Simulation summary

baddeleyite-type HfO₂, copper in an interstitial position adjacent to lanthanum substituting for hafnium, charge -1, spin 1/2, about C1 symmetry, nucleus: Hf with 7 O at 2.08 to 2.25 Å and 1 Cu at 2.59 Å, 2.59 Å from the atom with the most spin | HSE (remark: hardly checked against measurements for such a metal; this charge is never the stable one; the orbital term is left out, and may be large; the isotropic part lacks core polarization) | principal ¹⁷⁷Hf hyperfine value (smallest in size) 9.33 MHz | principal ¹⁷⁷Hf hyperfine value (middle in size) 11.8 MHz | principal ¹⁷⁷Hf hyperfine value (largest in size) 29.7 MHz